Calculated properties

compound	case	functional	remark	E_seg,min (bulk interstitial reference in IrAl, negative = bound) [eV]
interstitial O at the Σ3 (111)[1-10] symmetric tilt grain boundary in CsCl-type IrAl	one solute atom per 0.62 nm²	r2SCAN meta-GGA	not checked against measurements	-2.46